Within r²SCAN, tetragonal Mg$_3$YLa$_4$ (space group No. 123) is found to have a shear modulus μ of 20.6 GPa, a modulus of elasticity in tension of 51.2 GPa, a Poisson's ratio ν of 0.24, a density ρ of 4.54 g cm⁻³, a bulk modulus of elasticity of 33.2 GPa and an A^U of 2.2.

Within r2SCAN+rVV10, triclinic C$_{12}$H$_{22}$N$_6$O$_{10}$ (space group No. 2) is found to have a shear modulus μ of 5.5 GPa, a modulus of elasticity in tension of 14.6 GPa, a Poisson's ratio ν of 0.33, a density ρ of 1.58 g cm⁻³, a bulk modulus of elasticity of 13.1 GPa and an A^U of 3.9.

Within r²SCAN, ScCo4Sn4Ge2 (space group I-42m) is found to have a shear modulus μ of 60.7 GPa, a modulus of elasticity in tension of 157 GPa, a Poisson's ratio ν of 0.29, a density ρ of 8.04 g cm⁻³, a bulk modulus of elasticity of 125 GPa and an A^U of 0.63.

tetragonal Rh$_2$SbO$_6$ (space group No. 136) was studied in r²SCAN, where its shear modulus μ equals 99.3 GPa, its modulus of elasticity in tension equals 262 GPa, its Poisson's ratio ν equals 0.32, its density ρ equals 7.19 g cm⁻³, its bulk modulus of elasticity equals 239 GPa and its A^U equals 3.0.

tetragonal GaY$_5$S$_4$ (space group No. 87) was studied in r²SCAN, where its shear modulus μ equals 55.9 GPa, its modulus of elasticity in tension equals 138 GPa, its Poisson's ratio ν equals 0.23, its density ρ equals 4.82 g cm⁻³, its bulk modulus of elasticity equals 85.6 GPa and its A^U equals 0.83.

triclinic MnBi$_2$YO$_6$ (space group No. 1) was studied in r2SCAN+U, where its shear modulus μ equals 39.4 GPa, its modulus of elasticity in tension equals 99.6 GPa, its Poisson's ratio ν equals 0.26, its density ρ equals 7.52 g cm⁻³, its bulk modulus of elasticity equals 61.9 GPa and its A^U equals 1.1.

tetragonal Rh$_5$FeMg$_2$B$_2$ (space group No. 127) was studied in r²SCAN, where its shear modulus μ equals 99.7 GPa, its modulus of elasticity in tension equals 256 GPa, its Poisson's ratio ν equals 0.29, its density ρ equals 8.42 g cm⁻³, its bulk modulus of elasticity equals 199 GPa and its A^U equals 0.08.

tetragonal AuAg$_2$Pd (space group No. 123) was studied in r²SCAN, where its shear modulus μ equals 35.1 GPa, its modulus of elasticity in tension equals 96.9 GPa, its Poisson's ratio ν equals 0.38, its density ρ equals 12.9 g cm⁻³, its bulk modulus of elasticity equals 134 GPa and its A^U equals 1.1.

Within r2SCAN+U, monoclinic TiCrO$_4$ (space group No. 14) is found to have a shear modulus μ of 116 GPa, a modulus of elasticity in tension of 299 GPa, a Poisson's ratio ν of 0.29, a density ρ of 4.55 g cm⁻³, a bulk modulus of elasticity of 241 GPa and an A^U of 1.5.

Within r²SCAN, CuAu-I-type IrMn is found to have a shear modulus μ of 151 GPa, a modulus of elasticity in tension of 369 GPa, a Poisson's ratio ν of 0.23, a density ρ of 15.1 g cm⁻³, a bulk modulus of elasticity of 225 GPa and an A^U of 0.61.

Within r2SCAN+rVV10, cubic BiAuSb (space group No. 198) is found to have a shear modulus μ of 25.4 GPa, a modulus of elasticity in tension of 68.9 GPa, a Poisson's ratio ν of 0.36, a density ρ of 11.1 g cm⁻³, a bulk modulus of elasticity of 80.8 GPa and an A^U of 0.26.

Within r2SCAN+rVV10, MnGaCr₂Te₆ (space group R3, #146) is found to have a shear modulus μ of 23.7 GPa, a modulus of elasticity in tension of 62.6 GPa, a Poisson's ratio ν of 0.32, a density ρ of 6.34 g cm⁻³, a bulk modulus of elasticity of 58.8 GPa and an A^U of 0.11.

Within r²SCAN, CaYAu2In4 (space group Amm2) is found to have a shear modulus μ of 39.2 GPa, a modulus of elasticity in tension of 100 GPa, a Poisson's ratio ν of 0.28, a density ρ of 8.81 g cm⁻³, a bulk modulus of elasticity of 74.8 GPa and an A^U of 0.74.

Within r2SCAN+U, triclinic V$_2$O$_3$F$_3$ (space group No. 1) is found to have a shear modulus μ of 42.7 GPa, a modulus of elasticity in tension of 86.2 GPa, a Poisson's ratio ν of 0.01, a density ρ of 3.44 g cm⁻³, a bulk modulus of elasticity of 22.6 GPa and an A^U of 2.1.

LaYAuZn (space group F-43m) was studied in r²SCAN, where its shear modulus μ equals 25.3 GPa, its modulus of elasticity in tension equals 67.7 GPa, its Poisson's ratio ν equals 0.34, its density ρ equals 8.16 g cm⁻³, its bulk modulus of elasticity equals 69.2 GPa and its A^U equals 0.02.

Within r²SCAN, Y2CuAl8 (space group P4/mmm) is found to have a shear modulus μ of 58.1 GPa, a modulus of elasticity in tension of 141 GPa, a Poisson's ratio ν of 0.21, a density ρ of 3.78 g cm⁻³, a bulk modulus of elasticity of 81.8 GPa and an A^U of 0.10.

Within r²SCAN, LaMg2Ag2In2 (space group R-3m) is found to have a shear modulus μ of 25.1 GPa, a modulus of elasticity in tension of 65.8 GPa, a Poisson's ratio ν of 0.31, a density ρ of 6.38 g cm⁻³, a bulk modulus of elasticity of 56.9 GPa and an A^U of 3.4.

Within r²SCAN, Ca2CuNSe (space group P4/mmm) is found to have a shear modulus μ of 48.1 GPa, a modulus of elasticity in tension of 121 GPa, a Poisson's ratio ν of 0.25, a density ρ of 4.30 g cm⁻³, a bulk modulus of elasticity of 79.3 GPa and an A^U of 0.71.

BaNiIrAs2 (space group I-4m2) was studied in r²SCAN, where its shear modulus μ equals 35.8 GPa, its modulus of elasticity in tension equals 93.2 GPa, its Poisson's ratio ν equals 0.30, its density ρ equals 8.58 g cm⁻³, its bulk modulus of elasticity equals 78.6 GPa and its A^U equals 0.37.

Within r²SCAN, tetragonal Rh$_2$VCa (space group No. 123) is found to have a shear modulus μ of 52.0 GPa, a modulus of elasticity in tension of 137 GPa, a Poisson's ratio ν of 0.32, a density ρ of 7.44 g cm⁻³, a bulk modulus of elasticity of 123 GPa and an A^U of 0.12.

Within r²SCAN, monoclinic NiFeP$_6$ (space group No. 12) is found to have a shear modulus μ of 120 GPa, a modulus of elasticity in tension of 284 GPa, a Poisson's ratio ν of 0.19, a density ρ of 4.32 g cm⁻³, a bulk modulus of elasticity of 150 GPa and an A^U of 0.02.

Within r²SCAN, tetragonal FeMn$_4$Zr$_5$ (space group No. 123) is found to have a shear modulus μ of 31.7 GPa, a modulus of elasticity in tension of 84.1 GPa, a Poisson's ratio ν of 0.33, a density ρ of 6.54 g cm⁻³, a bulk modulus of elasticity of 79.3 GPa and an A^U of 0.96.

orthorhombic ReHoB$_4$ (space group No. 55) was studied in r²SCAN, where its shear modulus μ equals 206 GPa, its modulus of elasticity in tension equals 483 GPa, its Poisson's ratio ν equals 0.17, its density ρ equals 10.7 g cm⁻³, its bulk modulus of elasticity equals 244 GPa and its A^U equals 0.02.

Within r2SCAN+rVV10, orthorhombic Bi$_2$GeS$_4$ (space group No. 62) is found to have a shear modulus μ of 16.8 GPa, a modulus of elasticity in tension of 41.4 GPa, a Poisson's ratio ν of 0.23, a density ρ of 5.98 g cm⁻³, a bulk modulus of elasticity of 21.2 GPa and an A^U of 1.1.